When gaseous SiCl2(NH2) (name: amidodichlorosilicon) is calculated with binary-encounter-Bethe (BEB) theory on G0W0 levels//ωB97X-D3(BJ) (remark: not checked against measurements), the total ionization cross section at an incident electron energy of 10 eV is 0.169 Å², the total ionization cross section at an incident electron energy of 12 eV is 0.475 Å², the total ionization cross section at an incident electron energy of 15 eV is 2.05 Å², the total ionization cross section at an incident electron energy of 20 eV is 5.07 Å², the total ionization cross section at an incident electron energy of 30 eV is 9.12 Å² and the total ionization cross section at an incident electron energy of 50 eV is 12.2 Å².